Calculations on a Hg atom occupying a Ga lattice site in TlSe-type In₀.₅Ga₀.₅Se (space group I4/mcm, no. 140) (1 in every 8 substituted) with MN12-SX yield a mean density of states in a window of roughly ±0.4 eV centred on EF of 0.166 states/eV per atom.
Calculations on a Co atom occupying an Au lattice site in β-AuTi₃ (Co doping level: 25%) with HSE06 yield a mean density of states in a window of roughly ±0.4 eV centred on EF of 0.756 states/eV per atom.